compound	space group	case	functional	remark	result
Hf2Zr2TaS10	P-3m1	neutral sulfur monovacancy (V_S) (site 5 of 5), 45-atom supercell	HSE12	-	density of states within about 0.4 eV of the Fermi energy 0.289 states/eV per atom
NiCo2Ge2	P-6m2	-	r2SCAN	not the ground state	density of states within about 0.4 eV of the Fermi energy 0.663 states/eV per atom; spin polarization near E_F -42.36 %; largest on-site spin moment 1.347 μ_B